Q: What does PBEsol give for rhombohedral magnesium cadmium zinc telluride (MgCd$_{5}$ZnTe$_{7}$) in No. 160?
A: The V/N is 33.2 Å³ per atom.